- SnTiSr₂O₆ in Fm3̄m, No. 225: SevenNet-l3i5 (machine-learned potential) cell volume per atom 13 Å³/atom
- rutile VO2 in P42/mnm: DFT-PBEsol magnetic moment 0.3 μB per atom
- Mo₃NbS₈ in Pmm2, No. 25: rVV10 density of electronic states g(E) within roughly 0.4 eV on either side of the Fermi level 0.238 states/eV per atom
- Ga₃As₂Sb in P3m1, No. 156, neutral Ga vacancy (V_Ga) (site 2 of 6), 36-atom supercell, elemental reference states: DFT (LDA) (remark: doubtful: it includes the strain energy of another functional's geometry) formation enthalpy 3.3 eV